Calculated properties

With HSE06, we obtain for the (010) surface of Cd2HgTe3 (Imm2) (13.8 Å film) an electron affinity χ of 4.0 eV.
Calculations on a neutral Ca-on-La antisite in CaLaPt4Sn2 (P-6m2) (32-atom cell, from the pure elements) with r2SCAN+SOC (remark: doubtful: it includes the strain energy of another functional's geometry) yield a formation enthalpy of 0.8 eV.